First-principles data

Calculations on Rh5V3 [Amm2] with r2SCAN yield a resistivity at 300 K of 56.9 μΩ cm.